Simulation summary

Within GAM, CsNaS in No. 131 is found to have a lowest zone-center optical phonon frequency (negative if imaginary) of -107.0 1/cm. Within DFT (r2SCAN), C2Hf3 in No. 164 is found to have a lowest zone-center optical phonon frequency (negative if imaginary) of 92.31 1/cm. Within MACE-MPA-0 (machine-learned potential), NiO3Si in No. 148 (uniaxial strain ε = -0.75% along [0001]) is found to have a lowest zone-center optical phonon frequency (negative if imaginary) of 164.1 1/cm. BiCaO3 in No. 146 was studied in r2SCAN+D3(BJ)-ATM, where its lowest zone-center optical phonon frequency (negative if imaginary) equals 98.37 1/cm, its ⟨ε∞⟩ equals 4.715, its direction-averaged n(0) equals 2.171 and its birefringence Δn (ne − no) equals 0.009. SeZn in No. 225 ((001)-plane biaxial strain: +3%, cell clamped out of plane) was studied in PET-OMat-S (machine-learned potential), where its lowest zone-center optical phonon frequency (negative if imaginary) equals -90.05 1/cm. In2LaMg6 in No. 123 was studied in PET-OMat-S (machine-learned potential), where its lowest zone-center optical phonon frequency (negative if imaginary) equals 57.25 1/cm. Within SevenNet-l3i5 (machine-learned potential), BaCdPt2In in F222 is found to have a lowest zone-center optical phonon frequency (negative if imaginary) of 55.80 1/cm. NaGaIn2Cl6 in R-3 was studied in DFT (r2SCAN), where its lowest zone-center optical phonon frequency (negative if imaginary) equals 37.76 1/cm, its ⟨ε∞⟩ equals 3.704, its direction-averaged n(0) equals 1.925 and its birefringence Δn (ne − no) equals 0.051.